First-principles data

r²SCAN+rVV10 gives an N atom (bonded to 2 C and Zr, and to Hf of the surface) of intact adsorbed Zr(NMe2)4 on amorphous HfO2 with 6.7 OH per nm² (coverage 0.84 per nm²) (remark: one small patch, and a learned potential made the glass; at best metastable, as a reacted form is lower; a bond of the surface opens) a distance from N to its nearest bonded C neighbour of 1.46 Å, a longest N–C bond length of 1.47 Å, a bond length d(N-Zr) of 2.29 Å, an interatomic distance of the N-Hf bond (adsorbate to substrate) of 2.32 Å and a height along the surface normal, measured from the adsorbate-free slab's topmost heavy atom of 0.8 Å. r²SCAN+rVV10 predicts that an N atom (bonded to 2 C and Si, and to Si of the surface) of intact adsorbed SiMe2(NMe2)2 on dried amorphous SiO2, with strained, exposed Si and 1.4 free OH per nm² (coverage 0.69 per nm²) (remark: one small patch, and a learned potential made the glass; the surface is metastable, as it has a lower form) has a distance from N to its nearest bonded C neighbour of 1.50 Å, a longest N–C bond length of 1.51 Å, a bond length d(N-Si) of 1.87 Å, an interatomic distance of the N-Si bond (adsorbate to substrate) of 1.95 Å and a height along the surface normal, measured from the adsorbate-free slab's topmost heavy atom of 0.4 Å.